First-principles data

When CBr₃F₃Si [#12] is calculated with rVV10, the lowest zone-center optical phonon frequency (negative if imaginary) is 14.49 cm-1.
When Pt₃Ni₄Cu [#139] is calculated with PBEsol+DMFT, the maximum dynamically screened moment of a d shell in the paramagnetic state is 0.333 μ_B, the maximum instantaneous local moment of a d shell is 1.051 μ_B and the effective mass enhancement is 1.752.